Computed values

formula & symmetry & method & remark & result \\
\hline
hexagonal Cu2InGaO4 & P-6m2 & PET-MAD-S 1.6 (machine-learned potential) & - & Hill shear modulus 47.29 GPa; aggregate Young's modulus Y (VRH) 128.4 GPa; c11 197.0 GPa; c12 92.81 GPa; c13 108.4 GPa; c33 417.5 GPa \\
rhombohedral BaCaAuGa & R3m & PET-OMAD-S (machine-learned potential) & - & Hill shear modulus 10.35 GPa; aggregate Young's modulus Y (VRH) 27.52 GPa; c11 58.61 GPa; c12 27.70 GPa; c13 17.52 GPa; c33 26.06 GPa \\
Al2IBr & C2/m & PET-OMat-S+D3(BJ) (machine-learned potential) & - & Hill shear modulus 6.91 GPa; aggregate Young's modulus Y (VRH) 17.82 GPa; Poisson's ratio (Voigt–Reuss–Hill average) 0.290 \\
CdSb2 & Pna21 & PET-OMAD-S (machine-learned potential) & - & Hill shear modulus 10.64 GPa; aggregate Young's modulus Y (VRH) 29.07 GPa; Poisson's ratio (Voigt–Reuss–Hill average) 0.366; polycrystalline P-wave velocity 2.996 km s⁻¹; transverse sound velocity vt of the polycrystalline aggregate 1.377 km s⁻¹; Debye temperature from elastic constants 141.1 K \\
K2Li4LaAcAs4 & C2/m & PET-MAD-S 1.6 (machine-learned potential) & - & Hill shear modulus 27.25 GPa; aggregate Young's modulus Y (VRH) 63.66 GPa; largest normal-mode wavenumber at the simulation cell's Brillouin-zone center 392.0 cm⁻¹; energy of mixing ΔE_mix (reference states: KLi2AcAs2 and KLi2LaAs2, both in space group P-3m1) 3.665 meV/atom; Poisson's ratio (Voigt–Reuss–Hill average) 0.168; polycrystalline P-wave velocity 4.015 km s⁻¹ \\
tetragonal RhPt & P4/nmm & PET-OMAD-S (machine-learned potential) & - & Hill shear modulus 115.2 GPa; aggregate Young's modulus Y (VRH) 304.3 GPa; c11 475.3 GPa; c12 159.8 GPa; c13 219.3 GPa; c33 392.0 GPa \\
Pb4AsSbBr2 & P2/m & DFT (PBEsol) & - & Hill shear modulus 18.96 GPa; aggregate Young's modulus Y (VRH) 49.04 GPa; Poisson's ratio (Voigt–Reuss–Hill average) 0.293; polycrystalline P-wave velocity 2.860 km s⁻¹; transverse sound velocity vt of the polycrystalline aggregate 1.548 km s⁻¹; Debye temperature from elastic constants 163.6 K \\
rhombohedral La3Au3BiSbPH3 & R3 & SevenNet-0+D3(BJ) (machine-learned potential) & - & Hill shear modulus 14.90 GPa; aggregate Young's modulus Y (VRH) 41.73 GPa; c11 87.45 GPa; c12 54.12 GPa; c13 64.25 GPa; c33 90.56 GPa \\
cubic MgGd3O & Pm-3m & MACE-MPA-0 (machine-learned potential) & not the ground state & Hill shear modulus 35.47 GPa; aggregate Young's modulus Y (VRH) 91.13 GPa; c11 108.3 GPa; c12 51.57 GPa; c44 41.18 GPa; Poisson's ratio (Voigt–Reuss–Hill average) 0.284 \\
orthorhombic CrMo2Ir6Zn3 & Cmmm & MACE-MPA-0 (machine-learned potential) & - & Hill shear modulus 117.3 GPa; aggregate Young's modulus Y (VRH) 306.1 GPa; largest normal-mode wavenumber at the simulation cell's Brillouin-zone center 224.0 cm⁻¹; energy of mixing ΔE_mix (reference states: MoIr2Zn and CrIr2Zn, both in space group P4/mmm) 13.44 meV/atom; Poisson's ratio (Voigt–Reuss–Hill average) 0.304; polycrystalline P-wave velocity 5.196 km s⁻¹ \\
tetragonal CuZn2AlTe4 & I-42m & MACE-MPA-0 (machine-learned potential) & - & Hill shear modulus 20.90 GPa; aggregate Young's modulus Y (VRH) 54.42 GPa; c11 63.83 GPa; c12 36.91 GPa; c13 37.26 GPa; c33 61.06 GPa \\
hexagonal Mg3Y3PdSi2 & P-62m & PET-OMat-S (machine-learned potential) & - & Hill shear modulus 48.59 GPa; aggregate Young's modulus Y (VRH) 119.2 GPa; c11 131.7 GPa; c12 32.30 GPa; c13 52.91 GPa; c33 115.9 GPa \\
Cs3RbBr4 & Cmmm & DFT (PBEsol) & - & Hill shear modulus 5.91 GPa; aggregate Young's modulus Y (VRH) 15.35 GPa; Poisson's ratio (Voigt–Reuss–Hill average) 0.300; polycrystalline P-wave velocity 2.360 km s⁻¹; transverse sound velocity vt of the polycrystalline aggregate 1.262 km s⁻¹ \\
orthorhombic Mg2CdTi3Ru3Ir3 & Imm2 & MACE-MPA-0 (machine-learned potential) & - & Hill shear modulus 72.15 GPa; aggregate Young's modulus Y (VRH) 191.7 GPa; largest normal-mode wavenumber at the simulation cell's Brillouin-zone center 321.4 cm⁻¹; energy of mixing ΔE_mix (reference states: MgTiRuIr and CdTiRuIr, both in space group F-43m) -8.317 meV/atom; Poisson's ratio (Voigt–Reuss–Hill average) 0.328; polycrystalline P-wave velocity 5.108 km s⁻¹ \\
Sr2CdO3 & Imm2 & DFT (PBEsol) & - & Hill shear modulus 55.29 GPa; aggregate Young's modulus Y (VRH) 139.9 GPa; Poisson's ratio (Voigt–Reuss–Hill average) 0.265; polycrystalline P-wave velocity 5.374 km s⁻¹; transverse sound velocity vt of the polycrystalline aggregate 3.039 km s⁻¹ \\
tetragonal Co5Al4Si & P4/mmm & SevenNet-0 (machine-learned potential) & - & Hill shear modulus 74.68 GPa; aggregate Young's modulus Y (VRH) 199.1 GPa; c11 254.6 GPa; c12 173.8 GPa; c13 169.1 GPa; c33 258.8 GPa \\
monoclinic Fe4Pt4AlGa & P2/m & MACE-MPA-0 (machine-learned potential) & - & Hill shear modulus 58.13 GPa; aggregate Young's modulus Y (VRH) 157.6 GPa; largest normal-mode wavenumber at the simulation cell's Brillouin-zone center 298.2 cm⁻¹; energy of mixing ΔE_mix (reference states: Fe2Pt2Al and Fe2Pt2Ga, both in space group C2/m) -0.572 meV/atom; Poisson's ratio (Voigt–Reuss–Hill average) 0.356; polycrystalline P-wave velocity 4.468 km s⁻¹ \\
tetragonal CaVO2H & P4/mmm & SevenNet-l3i5 (machine-learned potential) & not the ground state; doubtful: it relaxed to a cell whose proportions differ from the given one's by over 8% & Hill shear modulus 38.25 GPa; aggregate Young's modulus Y (VRH) 106.1 GPa; c11 243.7 GPa; c12 200.8 GPa; c13 89.16 GPa; c33 209.8 GPa \\
AlB3P2As2 & P3m1 & HSE06 hybrid DFT & - & Hill shear modulus 93.14 GPa; aggregate Young's modulus Y (VRH) 223.7 GPa; c11 247.8 GPa; c12 58.10 GPa; c13 40.22 GPa; c33 358.8 GPa \\
triclinic AlPS2Se2 & P1 & PET-OMAD-S (machine-learned potential) & - & Hill shear modulus 13.88 GPa; aggregate Young's modulus Y (VRH) 34.48 GPa; Poisson's ratio (Voigt–Reuss–Hill average) 0.242; polycrystalline P-wave velocity 3.537 km s⁻¹; transverse sound velocity vt of the polycrystalline aggregate 2.065 km s⁻¹; Debye temperature from elastic constants 237.0 K \\
tetragonal In4NAs2Bi & I-4 & DFT-LDA & - & Hill shear modulus 24.01 GPa; aggregate Young's modulus Y (VRH) 64.11 GPa; c11 87.93 GPa; c12 53.82 GPa; c13 53.58 GPa; c33 84.45 GPa \\
tetragonal Ti2NiSi & P4/mmm & SevenNet-l3i5 (machine-learned potential) & - & Hill shear modulus 52.91 GPa; aggregate Young's modulus Y (VRH) 142.6 GPa; c11 184.3 GPa; c12 112.6 GPa; c13 148.8 GPa; c33 274.5 GPa \\
tetragonal Rh2AlB2 & I4/mmm & MACE-MPA-0 (machine-learned potential) & - & Hill shear modulus 69.55 GPa; aggregate Young's modulus Y (VRH) 189.4 GPa; c11 321.0 GPa; c12 126.1 GPa; c13 208.0 GPa; c33 374.7 GPa \\
cubic CaIn3Pd4 & Im-3m & PET-OMAD-S (machine-learned potential) & - & Hill shear modulus 32.47 GPa; aggregate Young's modulus Y (VRH) 88.73 GPa; largest normal-mode wavenumber at the simulation cell's Brillouin-zone center 236.3 cm⁻¹; energy of mixing ΔE_mix (reference states: CaPd and InPd, both in space group Pm-3m) -50.08 meV/atom; Poisson's ratio (Voigt–Reuss–Hill average) 0.366; polycrystalline P-wave velocity 4.024 km s⁻¹ \\